At the r2SCAN with HSE06's shift level, amorphous aluminum boron oxide (B/(Al+B) = 0.35) (remark: a learned potential made the glass) shows a computed optical band gap (Tauc) of 6.336 eV and a refractive index n at λ = 633 nm of 1.623.